{"compound": "Tc2O3F2", "space_group": "P-1", "method": "HSE06", "theoretical band-gap energy [eV]": 2.15}
{"compound": "TiNbS4", "space_group": "P2/m, no. 10", "method": "r2SCAN+rVV10", "theoretical band-gap energy [eV]": 0.00}
{"compound": "HoNi10Si2", "space_group": "P4/nmm, no. 129", "method": "r²SCAN", "remark": "4f levels left out", "theoretical band-gap energy [eV]": 0.00}
{"compound": "Sr3FeSn2O9", "space_group": "P-3m1, no. 164", "method": "HSE06", "theoretical band-gap energy [eV]": 0.00}
{"compound": "CuPd2Se2", "space_group": "Ibam, no. 72", "method": "HSE06", "theoretical band-gap energy [eV]": 0.00}
{"compound": "CuZnIrO4", "space_group": "Imma, no. 74", "method": "HSE06", "theoretical band-gap energy [eV]": 1.33}
{"compound": "C12H8ClNO5S", "space_group": "P-1, no. 2", "method": "r2SCAN+rVV10", "theoretical band-gap energy [eV]": 2.39}
{"compound": "AmSiF7", "space_group": "P2_1, no. 4", "method": "HSE06", "theoretical band-gap energy [eV]": 3.71}
{"compound": "RbGaO2", "space_group": "Pbca, no. 61", "method": "HSE06", "theoretical band-gap energy [eV]": 4.88}
{"compound": "CsRb2SbI6", "space_group": "R3, no. 146", "method": "r2SCAN+rVV10", "theoretical band-gap energy [eV]": 2.91}
{"compound": "Mo2AlSi", "space_group": "P4mm, no. 99", "method": "r²SCAN", "theoretical band-gap energy [eV]": 0.00}
{"compound": "FeIr3", "space_group": "Imm2", "method": "r²SCAN", "theoretical band-gap energy [eV]": 0.00}
{"compound": "TlCuRhCl6", "space_group": "C2", "method": "HSE06", "theoretical band-gap energy [eV]": 1.95}
{"compound": "LiMn3F7", "space_group": "Cmcm, no. 63", "method": "HSE06", "theoretical band-gap energy [eV]": 5.05}
{"compound": "C9H4Cl3IO", "space_group": "P-1, no. 2", "method": "HSE06", "theoretical band-gap energy [eV]": 4.36}
{"compound": "Rb3Ac3ZrO8", "space_group": "R-3m, no. 166", "method": "HSE06", "theoretical band-gap energy [eV]": 4.02}
{"compound": "CdIn4P4Se", "space_group": "R3m, no. 160", "method": "GW (G₀W₀@r2SCAN)", "theoretical band-gap energy [eV]": 1.30}
{"compound": "Li8GdO6", "space_group": "R-3", "method": "r²SCAN", "theoretical band-gap energy [eV]": 0.00}
{"compound": "Ba6BiSb2P", "space_group": "P2_1/c, no. 14", "method": "HSE06", "theoretical band-gap energy [eV]": 1.20}
{"compound": "C27H29NO6S", "space_group": "P1, no. 1", "method": "HSE06", "theoretical band-gap energy [eV]": 4.39}
{"compound": "Zr2CoRhSb2", "space_group": "Pm, no. 6", "method": "HSE06", "theoretical band-gap energy [eV]": 1.24}
{"compound": "CaAsO2Br", "space_group": "P2_1/m, no. 11", "method": "HSE06", "theoretical band-gap energy [eV]": 4.54}
{"compound": "Pb3RuO7", "space_group": "Cmmm, no. 65", "method": "HSE06", "theoretical band-gap energy [eV]": 0.00}
{"compound": "SrPa2S6", "space_group": "P-31m, no. 162", "method": "HSE06", "theoretical band-gap energy [eV]": 2.92}